Computed values

When Ni substituting for Cu in Sc4Rh2AuCu (R-3m) (1 in 4) is calculated with r²SCAN, the energy of substitution is -0.3 eV.
We ran PET-OMat-S (machine-learned potential) on Mn substituting for Pd (site 2 of 2) in D024 TiPd3 (P63/mmc) (1 in 36) and found that its energy of substitution is 0.8 eV.
We ran HSE on Fe substituting for Co in HfIrCoIn (F-43m) (1 in 8) (remark: doubtful) and found that its energy of substitution is 1.2 eV.
When N_S in HfSTe (No. 11) (1 in 8) is calculated with rev-vdW-DF2, the energy of substitution is 0.3 eV.